First-principles data

- hydroxylated α-cristobalite SiO$_{2}$(101) with 4.9 single silanols per nm², reaction O-Sn(NMe2)3* + NH3 → O-Sn(NH2)(NMe2)2* + HNMe2 (co-reactant's ligand exchange; following O-H* + Sn(NMe2)4 → O-Sn(NMe2)3* + HNMe2; the grafted Sn is bonded to one O of the surface), 1.63 nm² supercell: r²SCAN+rVV10 Bader charge of the reacting O atom at the transition state -1.54 e, Bader charge of the reacting Sn atom at the transition state 2.27 e